Computed values

Task: estimate the HSE result for Sn on Ga's site next to a vacancy of Zn in InGaZnO4 (P2/m) (Ga and Zn ordered in rows, charge 0, spin 1/2, about C1 symmetry, nucleus: O with 3 In at 2.20 to 2.22 Å, with the most spin) (remark: this charge is never the stable one).
Answer: isotropic ¹⁷O hyperfine constant A_iso -49.8 MHz, anisotropic ¹⁷O hyperfine coupling constant b (A∥ = a + 2b) -124 MHz, eQV_zz/h at the ¹⁷O nucleus -13.8 MHz, asymmetry of the EFG tensor 0.01, spin-up minus spin-down electron count in the atom's Voronoi cell 0.844 electrons and spin-up minus spin-down s occupation in the atom's PAW sphere 0.013 electrons

Task: estimate the r²SCAN result for an O atom (bonded to 2 In and 1 Zn at 1.91 to 2.12 Å) in amorphous In-Ga-Zn oxide (In:Ga:Zn = 3:2:1) (defect-free, quenched sample 1) (remark: such values missed their lab check; a learned potential made the glass).
Answer: ¹⁷O quadrupole coupling C_Q (eQV_zz/h) 4.87 MHz and asymmetry η_Q of the quadrupole coupling tensor 0.20

Task: estimate the LAK on r²SCAN geometries result for a Zn atom (bonded to 5 O; 3.87 Å from the defect) at an O vacancy (charge 0; the missing O was bonded to 2 In and 2 Zn; nearest metals In at 2.0 Å, In at 2.2 Å, Zn at 2.6 Å, Zn at 3.1 Å and In at 3.7 Å) in amorphous phase of In-Ga-Zn-O with 2:1:2 cation stoichiometry (remark: such values missed their lab check; a learned potential made the glass; it may ionize in a larger cell).
Answer: ⁶⁷Zn quadrupole coupling constant (C_Q) 21.6 MHz

Task: estimate the ωB97M-V//ωB97X-D3(BJ) result for the gas-phase electron-impact dissociative ionization HfCl₄ + e⁻ → Cl⁺ + HfCl₃ + 2e⁻ (remark: not checked against measurements).
Answer: reaction threshold energy from thermochemistry at 0 K 18.21 eV

Q: What does r²SCAN+rVV10 with PBEsol's Born charges and ε∞ give for perovskite-phase NaTaO₃ ((001) thin film at a biaxial misfit strain of 0%, Pnma symmetry, a ≤ b in pseudocubic notation, single-domain state at 0 K, mechanically clamped) (remark: this method missed its lab check; the soft mode is very sensitive to the pseudopotentials)?
A: The lowest principal static dielectric constant is 108, the intermediate principal value of the static permittivity tensor is 111 and the maximum static dielectric eigenvalue ε_max is 143.

Q: What does r²SCAN+rVV10 give for layered hexagonal AlN alloyed with La (8.33% of the cation sublattice), flat layers imposed (in-plane lattice fixed to that of wurtzite (0001) at -3% biaxial strain, one Al₄₄La₄N₄₈ special quasirandom structure) (remark: not checked against measurements)?
A: The ΔE vs. wurtzite film is 580.9 meV per formula unit.

Q: What does r²SCAN ΔSCF on r²SCAN+rVV10 geometries give for a Si atom (in Cl3Si2; bonded to Si, and to 3 O of the surface) of the adsorbed product of the step O-H* + (O)2Si(SiCl3)Cl* → (O)3Si(SiCl3)* + HCl (earlier: Si2Cl6 binds at O-H and loses Cl as HCl, then the grafted group loses Cl as HCl to another O-H; SiCl3 = trichlorosilyl) on amorphous SiO2 with 4.1 OH per nm² (coverage 0.69 per nm²) (remark: not checked against measurements; one small patch, and a learned potential made the glass; the surface is metastable, as it has a lower form; the product may have lower forms)?
A: The ΔE_B(Si 2p3/2) relative to Si coordinated by 3 Cl and one Si in Si₂Cl₆ gas is -0.43 eV, the initial-state Si 2p3/2 CLS vs. Si with 3 Cl and one Si as nearest neighbors in Si₂Cl₆ vapor is -0.15 eV and the final-state contribution to the Si 2p3/2 core-level shift relative to Si bonded to 3 Cl and Si in gas-phase Si₂Cl₆ is -0.28 eV.

Task: estimate the HSE06 ΔSCF on r²SCAN geometries result for a Ga atom (neighbours O at 1.82, 1.82 and 1.97 Å; H at 1.54 Å; nearest metal Ga at 2.91 Å; 1.54 Å from the defect) at an O vacancy holding two H (charge 0; as two H on metals; the missing O was bonded to 1 In and 2 Ga; nearest metals Ga at 1.9 Å, Ga at 2.0 Å, In at 2.2 Å, In at 3.5 Å and Ga at 3.7 Å) in a-InGaO (In:Ga = 1:1) (remark: not checked against measurements; a learned potential made the glass).
Answer: core-electron binding energy shift ΔCEBE of Ga 2p from the Ga mean in the defect-free film 0.03 eV

Q: What does r²SCAN give for wz-AlN with a cation-site Lu concentration of 33.3% ((0001) film, biaxial strain ε = -1%, one quasi-random cation arrangement in an Al₃₂Lu₁₆N₄₈ cell) (remark: not checked against measurements)?
A: The clamped static relative permittivity perpendicular to the c axis is 9.20 and the static dielectric tensor component ε_33 at fixed strain is 11.60.

Task: estimate the HSE06 on r²SCAN geometries result for an O atom (bonded to 1 In, 1 Ga and 1 Zn; 1.61 Å from the defect) at interstitial H (charge -1; as a hydroxyl; nearest metals Ga at 2.5 Å, In at 2.5 Å, In at 2.6 Å, In at 2.7 Å and Zn at 2.8 Å) in amorphous phase of In-Ga-Zn-O with 1:1:4 cation stoichiometry (remark: such values missed their lab check; a learned potential made the glass; it may ionize in a larger cell; metals trap two of the electrons, and in HSE06 such forms are almost never as stable as charge +1; includes a lasting rearrangement of the glass).
Answer: ¹⁷O quadrupole coupling C_Q (eQV_zz/h) 2.67 MHz

Task: estimate the transition-state theory on r²SCAN+rVV10 result for the reaction Si-H* + B2H6 → Si-B2H5* + H2 on H-passivated Si(110) with a single H bonded to every outermost Si atom (1.25 nm² periodic slab, gas held at 10 Pa) (remark: this method missed its lab check on sticking probabilities; a lower path may exist).
Answer: Arrhenius activation energy of the reaction from the adsorbed state at 250 °C 1.62 eV, log10 of the first-order pre-exponential factor for reaction of the adsorbed species in s⁻¹ at 250 °C 11.6, log10 of the first-order rate constant for reaction of the adsorbed species, in s⁻¹, at 250 °C -4.0, log10(k_−1/s⁻¹) for the reverse step at 250 °C 8.6 and log10 of the reactive sticking coefficient at 250 °C -17.5

Task: estimate the RPBE on rescaled r²SCAN geometries result for cleavage through a sheet of interstitial H in the (0001) plane of ruthenium (P6₃/mmc) (H coverage 3.95 atoms nm⁻² or 1 per 4 primitive 1×1 cells, no net cell charge, cleavage through a 2.13 Å interlayer gap) (remark: not checked against measurements).
Answer: change in rigid work of separation per H atom relative to the pure crystal -0.97 eV, rigid-block cohesive strength estimated at the separation of maximum traction in r2SCAN 32.2 GPa and relative change in peak traction compared with the pure crystal, estimated at the r2SCAN peak opening -7.7 %

Q: What does HSE06-D3(BJ) on r²SCAN+rVV10 geometries give for a parallel bilayer of H-MoTe2 in AbA AbA stacking (0.5 GPa out-of-plane compression, bottom-to-top site notation, anions capitalized) (remark: not checked against measurements; sensitive to the layer spacing, which this method didn't relax)?
A: The GSFE (enthalpy) w.r.t. AbA BcB stacking is 206.90 meV per unit cell.

Task: estimate the DFT-LDA result for wz-GaN with a cation-site B concentration of 8.33% ((0001) film, biaxial strain ε = -2%, one quasi-random cation arrangement in a Ga₄₄B₄N₄₈ cell) (remark: not checked against measurements).
Answer: v_L along c at constant D 8.55 km s⁻¹

Task: estimate the r²SCAN+rVV10//rev-vdW-DF2 result for SiCl₃N(CH₃)₂* → SiCl₂N(CH₃)₂* + Cl* on the Si-terminated tetragonal MoSi₂(112) surface (remark: not checked against measurements).
Answer: ΔE_r (each adsorbed species calculated separately) -1.47 eV

Q: What does ωB97X-D3(BJ) give for gaseous RuI2(CO)2 (name: dicarbonyldiiodoruthenium)?
A: The zero-point energy correction is 0.515 eV, the lowest harmonic vibrational frequency is 49 cm^-1 and the harmonic wavenumber of the highest-frequency mode is 2196 cm^-1.

Task: estimate the CCSD(T)//PBE0-D3(BJ) result for the gas-phase reaction Ru(CO)4(PH3) → Ru(CO)4 + PH3.
Answer: BDE at 298 K 120.1 kJ/mol

Task: estimate the PBEsol on HSE06 geometries result for a Si dangling bond (backed by two N and one O) (charge 0; spin moment 1 μB; 0.7 Å into the amorphous Si3N4 from the interface; nearest its centre are Si at 0.0 Å, O at 1.6 Å and N at 1.7 Å) in a stack of SiO₂/Si₃N₄ interface (remark: atoms' shifts narrowly missed their lab check; one small model of the interface).
Answer: initial-state Si 2p binding energy shift due to the defect, for a single atom 2.9 Å from the defect centre 0.01 eV, initial-state N 1s binding energy shift due to the defect, for a single atom 3.1 Å from the defect centre 0.00 eV, average initial-state O 1s BE shift due to the defect for 2 atoms 3.1 Å from its center 0.01 eV, initial-state Si 2p binding energy shift due to the defect, for a single atom 3.1 Å from the defect centre 0.01 eV, initial-state O 1s binding energy shift due to the defect, for a single atom 3.4 Å from the defect centre -0.01 eV and initial-state O 1s binding energy shift due to the defect, for a single atom 3.5 Å from the defect centre 0.01 eV

Task: estimate the ωB97M-V//ωB97X-D3(BJ) result for the gas-phase reaction PdO(OH)⁻ → Pd(OH) + O⁻ (remark: not checked against measurements; unsure, as CCSD(T) disagrees).
Answer: dissociation energy (T = 0 K) 3.73 eV

Task: estimate the r²SCAN result for an O atom (bonded to 2 In, 1 Ga and 1 Zn; 3.93 Å from the defect) at interstitial H (charge -1; as a hydroxyl; nearest metals Ga at 2.4 Å, In at 2.5 Å, Ga at 2.8 Å, Ga at 2.9 Å and In at 3.0 Å) in amorphous phase of In-Ga-Zn-O with 1:2:1 cation stoichiometry (remark: such values missed their lab check; a learned potential made the glass; it may ionize in a larger cell; metals trap two of the electrons, and in HSE06 such forms are almost never as stable as charge +1; includes a lasting rearrangement of the glass).
Answer: ¹⁷O quadrupole coupling C_Q (eQV_zz/h) 3.52 MHz and asymmetry η_Q of the quadrupole coupling tensor 0.48

Q: What does ωB97M(2) with measured sublimation enthalpies and rev-vdW-DF2's formation energy of the solid give for the reaction Ti(CH3CH(CH3)O)4(g) + 3 Al(C2H5)3(g) → Al3Ti(s) + 4 CH3C(CH3)O(g) + 9 C2H4(g) + 13/2 H2(g) (remark: the same calculation in ωB97M-V missed its lab check)?
A: The heat of reaction at 298 K (ΔH) is 12.38 eV.

Task: estimate the r²SCAN+rVV10 result for polar orthorhombic HfO₂ (space group 29) with cation-site Be at 6.25% and compensating O vacancies on 3.12% of the O sublattice (zero pressure, single Hf₃₀Be₂O₆₂ SQS realization, uniform (no nucleation or domain walls) switching through the tetragonal phase) (remark: this method missed its lab check; the tetragonal structure is distorted; real films switch at far lower fields).
Answer: intrinsic coercive field from max. dE/dP along the path, forward switching 35.2 MV/cm and backward intrinsic coercive field (maximum-slope estimate from the switching path) 15.0 MV/cm

Task: estimate the PBE0-D3(BJ)/SMD//B3LYP-D4 with 12 explicit outer waters result for the aqueous half-reaction [Co(H2O2)(O2)(H2O)4]⁺ + e⁻ ⇌ [Co(HO2)2(H2O)3] + H2O (ligand, in any protonation state: peroxide) (remark: the method's mean absolute error on like measurements is 0.19 V; a ligand is largely a radical, so the oxidation state is only formal).
Answer: standard potential E° vs. SHE 0.59 V

Q: What does GGA-PBEsol give for the non-polar Pbcn phase of HfO₂ with 3.12% of the cations replaced by In and 3.12% by Nb (zero external stress, random alloy modelled by one Hf₃₀InNbO₆₄ SQS) (remark: not checked against measurements)?
A: The computed bandgap (counting any defect levels) is 3.68 eV.